Computed values

Formula  Symmetry  Functional  Volume per atom [Å³ per atom]
In4AuPd  P4/mmm  optB88-vdW  23.7